Crystal; System; Theory; Remark; Result
amorphous phase of In-Ga-Zn-O with 3:1:2 cation stoichiometry; "11 O atoms (those within 4 Å of the defect) at an O vacancy (charge +2; the missing O was bonded to 4 In; nearest metals In at 2.0 Å, In at 2.3 Å, In at 2.4 Å, In at 2.4 Å and Ga at 3.3 Å)"; DFT-r2SCAN; "not checked against measurements; a learned potential made the glass; includes a lasting rearrangement of the glass; without the cell's charged background, about 0.2 eV higher per unit of positive charge"; average initial-state O 1s core-level binding energy shift relative to the same atoms in the defect-free structure 0.08 eV
gas-phase dissociative ionization e⁻ + Ti(NHMe)4 → Ti(NHMe)3⁺ + NHMe + 2 e⁻; -; B2GP-PLYP-D3(BJ)//ωB97X-D3(BJ); not checked against measurements; thermochemical onset at 0 K 9.26 eV
gaseous Ta(SiMe3)F4⁻; doublet, anion of: tetrafluoro(trimethylsilyl)tantalum; ωB97X-D3(BJ); -; "lowest Hirshfeld spin population on a single F atom 0.03; highest Hirshfeld spin population among the fluorine atoms 0.05"
Si(OH)3–OSi(OH)3 + H2O (aqueous Si–O cleavage, SiO2 cluster model); associative pathway in pure water, 2 extra explicit H2O; PBE0-D3(BJ)/SMD//B3LYP-D4; "this method missed its lab check; in ωB97M-V/SMD it lies below a neighboring minimum, so is no barrier from that side"; "G(TS1) − G(separated reactants) for Si–O formation at 25 °C 55.5 kJ mol⁻¹; G(TS2) − G(separated reactants) for H transfer at 25 °C 75.9 kJ mol⁻¹"
CH2CH(ads) on hex. MoSi2(10-11) (Si-term.); -; rev-vdW-DF2; -; "q_ads (Bader) -0.91 e; change in work function due to adsorption of one adsorbate per 1.07 nm² -0.35 eV; highest harmonic vibrational frequency of the adsorbate 3095 cm^-1"
the gas-phase ligand exchange Pt(CH3)3Cp + AlH3 → PtH(CH3)2Cp + AlH2(CH3); -; r2SCAN-D4//ωB97X-D3(BJ); not checked against measurements; ΔH_TS (298 K, singlet, step 1 of 2, vs. separated reactants) 21.4 kJ mol⁻¹
Si(100)-(2×1) passivated with one H per dimer atom (two per dimer); "etch step (*Si)Si(OH)3 + H2O(g) → *SiH + Si(OH)4(g) (H2O breaking the last Si-Si back bond; once the site has reacted with 2 H2O), 1.18 nm² surface cell"; transition-state theory on r2SCAN+rVV10; "this method missed its lab check on barriers; a higher saddle may lie on the way"; "log10 of the reaction rate per free site (s⁻¹) from the gas at 1 Torr and 25 °C -14.9; log10 of the reaction rate per free site (s⁻¹) from the gas at 1 Torr and 250 °C -7.7; log10 of the reaction rate per free site (s⁻¹) from the gas at 1 Torr and 600 °C -3.8; log10 of the kinetic constant in s⁻¹ for the adsorbed molecule passing over the barrier at 25 °C -11.6; log10 of the kinetic constant in s⁻¹ for the adsorbed molecule passing over the barrier at 250 °C -1.5; log10 of the kinetic constant in s⁻¹ for the adsorbed molecule passing over the barrier at 600 °C 3.8"
rs-GaN with 8.33 cation% Zn and 8.33 cation% Ti; zero external stress, random alloy modelled by one Ga40Zn4Ti4N48 SQS; DFT-PBEsol; the same calculation in r2SCAN+rVV10 missed its lab check; energy relative to the wurtzite phase 689.1 meV per formula unit
adsorbed Si2Cl6 on the NH-terminated TiN(111) surface, with NH groups occupying all of the next N positions; non-dissociative adsorption, θ = 1.08 nm⁻²; r2SCAN+rVV10; an idealized termination; "adsorbate net charge from Bader analysis -0.02 e; adsorption-induced work function change 0.08 eV"
outward migration of hydrogen at Cu(110); H areal density 1.8 nm⁻², from the energetically preferred site 2.15–4.3 Å below the surface to that in the top 2.15 Å; BEEF-vdW on rescaled rev-vdW-DF2 geometries; -; overall ΔE‡ (no ZPE correction) 0.29 eV
heavily tellurium-doped Si3Ge (P-4m2) with 4.17% silicon-site substitution (1.5×10²¹ cm⁻³); ordered alloy, periodic array of neutral dopants, site beside 2 Si and 2 Ge, at the undoped r2SCAN lattice, site symmetry mm2, no spin-orbit coupling; HSE06 on r2SCAN geometries; not checked against measurements; calculated bandgap of the undoped material 0.905 eV
gaseous SeBr; name: selenium monobromide; ωB97X-D3(BJ); -; Se–Br interatomic distance 2.257 Å
O vacancy with added N near the amorphous HfO2/amorphous InGa3Zn2O8 interface; within non-crystalline InGa3Zn2O8, 6.3 Å from interface no. 1; DFT-HSE06; "one site in one model; this method missed its lab check"; isotropic hyperfine coupling constant A_iso of the 14N nucleus with the most spin density, charge state 0 33.3 MHz
Pca2₁ HfO2 with 3.12% Ti on the cation sites; zero external stress, random alloy modelled by one Hf31TiO64 SQS; DFT-PBEsol; not checked against measurements; direction-averaged optical permittivity 5.21
amorphous HfO2 surface with an OH density of 6.7 nm⁻²; "reaction [C4H9N]H* + Hf(NMe2)4 → [C4H9N]Hf(NMe2)3* + HNMe2 (Hf(NMe2)4 = tetrakis(dimethylamido)hafnium) at a full inhibitor layer of butylamine (bound by BuNH2 + OH* → C4H10N* + H2O; 4.2 per nm²), 1.19 nm² supercell"; rev-vdW-DF2//r2SCAN+rVV10; "not checked against measurements; one patch of a glass that a learned potential made"; "energy of the transition state with respect to the separated reactants 1.78 eV; activation barrier from the adsorbed state 2.43 eV; reaction energy to the adsorbed products, relative to the separated reactants 0.91 eV; ΔE, separated reactants → separated products 0.57 eV"
transfer of one hydrogen atom from adsorbed (CH3)2NNH2 to the Mo/N-terminated β-Mo2N(001) surface to leave adsorbed CH3N(CH2)NH2; -; RPBE//rev-vdW-DF2; -; "forward barrier E_a,fwd, referenced to the adsorbed reactant 0.80 eV; energy of the activated complex relative to the reactant in the gas phase 0.27 eV"